DFT results

PdNiSi₂(001) (P2₁/m), 17.8 Å film by DFT (PBE) → surface energy 1.6 J/m^2
δ-GaSe (P6₃mc), two-dimensional (2D) nanosheet, 1 layer by PBE+D4 → VBM depth below vacuum 5.8 eV; vs lab value: GaSe (phase not stated): ionisation energy = 5.4 eV
Cu₂InAlO₄ (P2/m), As_O (next to 2 Al, 1 Cu and 1 In), 6.25% As by DFT-LDA → unit-cell parameter a 5.395 Å, lattice parameter b 3.066 Å, unit-cell parameter c 6.100 Å, mean distance between the dopant and its 4 nearest neighbours 2.488 Å, relative change in volume per atom 2.805 %
SnSiO4 (C2221) by DFT (PBEsol) → electron band mass 0.55 m_0